CsCoCl3 [P6_3/mmc], +2.25% biaxial strain in the (0001) plane by HSE03 => magnetic moment 0.6 Bohr magnetons per atom
Na2PuCl6 [C2/m] by PBEsol => magnetic moment 0.4 Bohr magnetons per atom
NiZrO3 [R-3], on the lattice of NiTiO3 by HSE06 => magnetic moment 0.4 Bohr magnetons per atom
CrFeNi6 [P4/mmm] by r2SCAN => magnetic moment 1.1 Bohr magnetons per atom
O [P4_12_12], at 4 GPa by rVV10 => magnetic moment 1.0 Bohr magnetons per atom
Ca3NiN2O [P4/mmm] by PBEsol (remark: not the ground state) => magnetic moment 0.2 Bohr magnetons per atom
Fe3Cu5 [P2/m], at 4 GPa by PBEsol (remark: doubtful) => magnetic moment 0.0 Bohr magnetons per atom
SmNiSi [I4_1md] by HSE06 => magnetic moment 1.7 Bohr magnetons per atom
URhSn [P-62m] by LDA+SOC => magnetic moment 0.6 Bohr magnetons per atom
infinite-layer SrNiO2 by PBEsol => magnetic moment 0.1 Bohr magnetons per atom
VO2 [Pbcn] by vdW-DF => magnetic moment 0.3 Bohr magnetons per atom
Pb2RuBiO6 [Fm-3m] by HSE06 => magnetic moment 0.3 Bohr magnetons per atom